DFT results

Zr8C2O (space group C2/m) was studied in r2SCAN meta-GGA, where its maximum ρλ over the transport axes equals 34.9 ×10⁻¹⁶ Ω m². Na2BiAuCl6 (space group P1) was studied in r²SCAN shifted to the HSE06 gap+SOC, where its principal index of refraction at λ = 589 nm with vibration direction 20° from c equals 1.95, its refractive index at 589 nm for light polarized at 63° to b equals 1.99 and its refractive index n at 27° from [100] (λ = 589 nm) equals 2.07. Bi3GaTe6 (space group Cmc21) was studied in r²SCAN+rVV10, where its DOS effective mass m_d* of the conduction band equals 0.69 m₀, its N_c at room temperature equals 1.4e+19 cm^-3, its splitting between the lowest and second-lowest conduction bands equals 0.00 eV, its m_h equals 0.48 m₀, its hole density-of-states effective mass equals 1.3 m₀ and its effective density of states for holes at room temperature equals 3.6e+19 cm^-3. Within r2SCAN meta-GGA, La2IrPtIn4 (space group Amm2) is found to have a CIE 1976 lightness of 78, a redness (a*) of 2, a CIE b* of 1 and a CIELAB chroma of 2. Within r²SCAN+rVV10, KPrSeS (space group R3m) is found to have an electron effective mass in the ab plane of 0.49 m₀ and a m_e* along c of 0.72 m₀. Y2Ni15Ru2 (space group R-3m) was studied in r2SCAN meta-GGA, where its computed energy gap equals 0.00 eV. Mn2B3 (space group Cmcm) was studied in r2SCAN meta-GGA, where its Mn 3d PDOS at E_F (states/eV/Mn atom) equals 0.80 and its B 2p PDOS at E_F (states/eV/B atom) equals 0.15. Within r²SCAN+rVV10, Ba6BiP3 (space group P21/m) is found to have an energy separation between the two highest valence bands of 0.06 eV. Within r²SCAN+rVV10, CsRhPuS3 (space group P21/m) is found to have a cell volume per atom of 27.6 A^3/atom. TiNbP (space group Pnma) was studied in r2SCAN meta-GGA, where its magnitude of the Nb quadrupole coupling constant equals 28.6 MHz, its highest zero-field quadrupole resonance frequency of the Nb nuclei equals 4.73 MHz, its electric field gradient (EFG) V_zz at phosphorus nuclei equals 3.06 ×10²¹ V/m² and its P quadrupolar asymmetry parameter η_Q equals 0.41. Within r2SCAN meta-GGA, VCo6Ga5 (space group Cmmm) is found to have a Co–Ga nearest-neighbor distance of 2.45 Å and a V–Co nearest-neighbor distance of 2.46 Å. Within r2SCAN meta-GGA, Sc3PdPt2 (space group P4/mmm) is found to have a dip position in the reflection spectrum of 440 nm and a reflectance at the dip of 15 %. The Mössbauer hyperfine parameters of 121Sb in MnSb2F12 (space group P-1) was studied in r²SCAN+rVV10, where its Sb isomer shift relative to InSb equals 9.64 mm/s, its Mössbauer quadrupole coupling of antimony equals -2.49 mm/s, its electric field gradient (EFG) V_zz at antimony nuclei equals 5.68 ×10²¹ V/m² and its Sb quadrupolar asymmetry parameter η_Q equals 0.24. Ba2CaPt4Sb3 (space group P-4m2) was studied in r²SCAN+rVV10, where its interband contribution to ε_2 at 0.5 eV equals 30, its interband contribution to ε_2 at 0.75 eV equals 26, its interband contribution to ε_2 at 1 eV equals 21, its interband contribution to ε_2 at 1.25 eV equals 17, its interband contribution to ε_2 at 1.5 eV equals 14 and its interband contribution to ε_2 at 2 eV equals 13. Ti2Mn3Al (space group P4/mmm) was studied in r2SCAN meta-GGA, where its reflectance at a wavelength of 450 nm equals 45 %, its reflectance at a wavelength of 550 nm equals 45 %, its reflectance at a wavelength of 633 nm equals 49 % and its reflectance at a wavelength of 650 nm equals 50 %. Sr4Bi3F17 (space group P1) was studied in HSE06 hybrid DFT, where its computed minimum vertical gap between the valence and conduction bands equals 6.41 eV, its computed fundamental gap including spin–orbit effects equals 5.51 eV and its computed minimum direct band gap with spin-orbit coupling equals 5.52 eV. Cd3Te2S (space group P3m1) was studied in HSE06 hybrid DFT, where its computed energy gap equals 0.99 eV. MnUO4 (space group Imma) was studied in r²SCAN+U, where its ratio of bulk modulus to shear modulus equals 1.68, its longitudinal elastic wave velocity (v_l) equals 4.64 km s⁻¹, its shear sound velocity equals 2.67 km s⁻¹, its Debye velocity equals 2.97 km s⁻¹, its Debye temperature equals 375 K and its amorphous limit of the lattice thermal conductivity equals 1.0 W m⁻¹ K⁻¹. Sr3Ni2Ga3 (space group Cmcm) was studied in r2SCAN meta-GGA, where its interband contribution to ε_2 at 0.5 eV equals 96, its interband contribution to ε_2 at 0.75 eV equals 48, its interband contribution to ε_2 at 1 eV equals 30, its interband contribution to ε_2 at 1.25 eV equals 19, its interband contribution to ε_2 at 1.5 eV equals 16 and its interband contribution to ε_2 at 2 eV equals 12. UCr2Al20 (space group Fd-3m) was studied in r2SCAN meta-GGA, where its ρ_calc equals 3.99 g/cc. Within r²SCAN+rVV10, C9H13NO3 (space group P21) is found to have a DOS effective mass m_d* of the conduction band of 7.9 m₀, a N_c at room temperature of 5.6e+20 cm^-3, a splitting between the lowest and second-lowest conduction bands of 0.00 eV, a m_h of 19 m₀, a hole density-of-states effective mass of 15 m₀ and an effective density of states for holes at room temperature of 1.4e+21 cm^-3. Within r2SCAN meta-GGA, HfPd2Zn (space group Fm-3m) is found to have an interband contribution to ε_2 at 0.5 eV of 67, an interband contribution to ε_2 at 0.75 eV of 62, an interband contribution to ε_2 at 1 eV of 37, an interband contribution to ε_2 at 1.25 eV of 12, an interband contribution to ε_2 at 1.5 eV of 6.3 and an interband contribution to ε_2 at 2 eV of 4.3. Ba3PtS2 (space group Immm) was studied in r²SCAN+rVV10, where its E_hull equals 61 meV/atom, its atomisation energy per atom equals 5.01 eV atom⁻¹, its ρ_calc equals 5.74 g/cc and its DFT+SOC formation energy equals -1.821 eV atom⁻¹. Within r2SCAN meta-GGA, CoPt4 (space group I4/mmm) is found to have a computed energy gap of 0.00 eV. Within r2SCAN meta-GGA, Sr3Fe2Cu2As4 (space group P2/c) is found to have an elastic tensor component C44 of 46.3 GPa, an elastic tensor component C55 of 37.6 GPa, an elastic tensor component C66 of 35.8 GPa, an elastic tensor component C15 of -2.3 GPa, an elastic tensor component C25 of 8.2 GPa and an elastic tensor component C35 of -4.0 GPa. Within r2SCAN meta-GGA, Ti2IrPdCu2Ga2 (space group P-4m2) is found to have a plasma frequency of 3.09 eV, a r.m.s. Fermi speed of 3.13 ×10⁵ m/s, a ρλ of 16.6 ×10⁻¹⁶ Ω m², a minimum plasma frequency of 3.09 eV, a largest principal plasma frequency of 3.10 eV and a ρ_0λ along the best axis of 16.4 ×10⁻¹⁶ Ω m². Within HSE06 hybrid DFT, Ra2YReO6 (space group Fm-3m) is found to have a computed minimum vertical gap between the valence and conduction bands of 0.78 eV. Within r2SCAN meta-GGA, Y4MgRu3 (space group P4/mmm) is found to have a computed energy gap of 0.00 eV. Within r2SCAN meta-GGA, NbNi4Pd (space group F-43m) is found to have an average QTAIM atomic volume of Nb of 12.8 Å³, an average QTAIM atomic volume of Ni of 11.0 Å³ and an average QTAIM atomic volume of Pd of 15.9 Å³. Within r2SCAN meta-GGA, AgRhSe2 (space group P63/mmc) is found to have a cell volume per atom of 22.3 A^3/atom. Within r2SCAN meta-GGA, La3YCo8P8 (space group P4/mmm) is found to have an average QTAIM atomic volume of La of 20.8 Å³, an average QTAIM atomic volume of Y of 13.7 Å³, an average QTAIM atomic volume of Co of 11.4 Å³ and an average QTAIM atomic volume of P of 17.6 Å³. Within r²SCAN+rVV10, Na6SrI8 (space group Fm-3m) is found to have a band gap pressure coefficient of 161 meV/GPa, a computed V(dE_g/dV) of -2.62 eV, a computed slope of the minimum direct gap vs. ln(V/V_0) of -2.62 eV and a bulk modulus −V(∂P/∂V) of 16.2 GPa.